Calculated properties

crystal	space group	functional	result
ordered Sn1.5Si0.5Pb	Cm	DFT-r2SCAN	mean distance from the Pb site to its 4 nearest neighbours 2.913 Å
HfSSe	P3m1	r2SCAN+rVV10	electron effective mass 0.57 electron masses